formula & case & method & HfOS exit angle relative to the normal as it clears the surface [degrees] & in-plane COM kinetic energy of the outgoing HfOS as it escapes the surface [eV] & internal kinetic energy E_kin,int of HfOS on clearing the surface [eV] & kinetic energy in the slab upon escape of the HfOS species [eV] & maximum atomic displacement in the slab as the HfOS clears the surface [Å] \\
\hline
S-for-O substituted monoclinic HfO2(-111) at 0.8 atoms/nm², from an initially bare slab & recoil ejection of Hf from the surface, θ = 0° kick along the outward normal to Hf, 17.93 eV, anchored by 5 Hf-O and 1 Hf-S bonds, 1.13 Å below the highest atom, 1.31 nm² cell, 0 K, single trajectory & r2SCAN molecular dynamics & 13 & 0.05 & 1.75 & 1.55 & 0.74 \\